Computed values

SrAg2Te2 in C2/c, (010) surface, 8.8 Å film by HSE06 => EA 2.39 eV
ordered Hf0.25Zr0.75S2 in R-3m by TASK => effective mass of electrons 0.56 m₀
Nb-Mn-Ru compound NbMn8Ru3 in P3m1, neutral Ru on the Mn site (RuMn) (site 2 of 4), calculated in a cell of 36 atoms by SCAN+rVV10 => electronic DOS in a window of about ±0.4 eV centered on the Fermi energy 1.033 states/eV per atom
V2Al3 in P4132, (001) surface, 8.3 Å film by r2SCAN+D3(BJ)-ATM => electronic DOS in a window of about ±0.2 eV centered on the Fermi energy 0.816 states/eV per atom